Computed values

HSE06 on r2SCAN+rVV10 geometries run on HfO2:(Mg,Mo) in the polar Pca2₁ phase, on 6.25% and 6.25% of cation sites respectively, zero external stress, single Hf28Mg2Mo2O64 SQS cell, concerted ferroelectric switching via tetragonal geometry (remark: not checked against measurements; the tetragonal structure is distorted) finished: energy barrier for polarization reversal = 39.4 meV per formula unit
LDA run on wurtzite ZnO:In with 8.33% cation-site substitution and 4.17% of cation sites vacant for charge compensation, stress-free, one Zn42In4O48 SQS, most favourable unconstrained ferroelectric reversal path identified in a cell of 48 f.u. (remark: not checked against measurements) finished: energy barrier for polarization reversal = 46.7 meV per formula unit
r2SCAN+rVV10 run on ZrO2:(Sr,Ta) in the polar Pca2₁ phase, on 6.25% and 12.5% of cation sites respectively, no applied stress, one quasirandom Zr26Ta4Sr2O64 supercell, single-domain homogeneous reversal, Pbcm-mediated, O crossing from one side of the cation planes to the other (remark: not checked against measurements) finished: energy barrier for polarization reversal = 133.3 meV per formula unit, energy of the switched state relative to the initial state, with the dopant sites unchanged = 2.1 meV per formula unit, spontaneous polarisation along c, taken as half the switched charge = 73.2 μC/cm²
HSE06 on r2SCAN+rVV10 geometries run on wurtzite ZnO with 4.17% Na and 4.17% Al on the cation sublattice, zero stress, single Zn44Na2Al2O48 SQS, homogeneous polarization switching via the nonpolar h-BN-like phase (remark: not checked against measurements) finished: energy barrier for polarization reversal = 120.4 meV per formula unit